formula; symmetry; functional; remark; longitudinal speed of sound in a polycrystal [km/s]; transverse speed of sound in a polycrystal [km/s]; elastic Debye temperature [K]
In5GaAl4P6Sb4; Cm; PET-OMat-S (machine-learned potential); -; 4.531; 2.491; 275.1
In5AlAs2P4; P1; PET-OMAD-S (machine-learned potential); -; 4.623; 2.477; 280.2
Ru3Co2RhAl6; Cmmm; DFT (PBEsol); doubtful: it relaxed to a cell whose proportions differ from the given one's by over 8%; 6.951; 3.956; 562.6
spinel magnesium gallate; -; DFT (PBEsol); -; 7.362; 3.879; 590.6